Crystal & Symmetry & System & Theory & Result \\
\hline
hexagonal tungsten carbide (WC) & P$\bar{6}$m2 & Pt diffusing by the vacancy mechanism, substitutional on the W site, paired with V_W & DFT-r2SCAN & Bader charge of Pt (at the transition state) 0.11 e; magnetic moment of Pt (at the transition state) 0 μB; relaxation volume (at the transition state) 1.2 Å³; shortest Pt-C distance (at the transition state) 2.23 Å; shortest Pt-W distance (at the transition state) 2.82 Å \\
orthorhombic dimolybdenum carbide (Mo$_2$C) & Pbcn & $\mathrm{Pt_{i}}$ & DFT-r2SCAN & Bader charge of Pt -0.86 e; magnetic moment of Pt 0 μB; relaxation volume 18.9 Å³; shortest Pt-C distance 2.30 Å; shortest Pt-Mo distance 2.35 Å \\
orthorhombic titanium monosilicide (TiSi) & Pnma & Pt diffusing by the vacancy mechanism, on the Ti site, paired with a V_Ti, axes b < c < a & DFT-r2SCAN & Bader charge of Pt (at the transition state) -1.14 e; magnetic moment of Pt (at the transition state) 0 μB; relaxation volume (at the transition state) 4.0 Å³; shortest Pt-Si distance (at the transition state) 2.44 Å; shortest Pt-Ti distance (at the transition state) 3.06 Å \\
RhSi & Pnma & Pt migration by the vacancy mechanism, on Rh's site, paired with a vacancy of Rh, axes b < a < c & DFT-r2SCAN & Bader charge of Pt (at the transition state) -1.34 e; magnetic moment of Pt (at the transition state) 0 μB; relaxation volume (at the transition state) 5.1 Å³; shortest Pt-Si distance (at the transition state) 2.22 Å; shortest Pt-Rh distance (at the transition state) 2.63 Å \\